[r2SCAN+rVV10 shifted to the HSE06 gap] BaKPS4 (space group Pnma): refractive index n_a at 589 nm = 2.09, real part of the refractive index for E ∥ b at 589 nm = 2.12, refractive index n_c at 589 nm = 2.11
[DFT (r2SCAN)] TiCrS3 (space group R-3): Cr-site V_zz = -0.01 ×10²¹ V/m², Ti-site V_zz = 0.40 ×10²¹ V/m², EFG asymmetry parameter η at the Ti site = 0.00, size of the Ti NMR quadrupolar coupling C_Q = 2.40 MHz, frequency of the uppermost Ti NQR line = 0.515 MHz, S-site V_zz = -4.58 ×10²¹ V/m²
[DFT (r2SCAN)] LaP5O14 (space group P1): average Bader volume per La atom = 18.2 Å3, average Bader volume per P atom = 2.9 Å3, average Bader volume per O atom = 17.0 Å3
[DFT (r2SCAN)] ordered Ba0.5Sr0.5AgO2 (space group I4/mmm): occupation n_4d per Ag atom = 9.4, Ag 4d-band center vs. E_F (occupied states) = -4.18 eV, occupation n_5p per Ba atom = 5.9, Ba 5p-band center vs. E_F (occupied states) = -11.03 eV, occupation n_2p per O atom = 5.2, O 2p-band center vs. E_F (occupied states) = -2.47 eV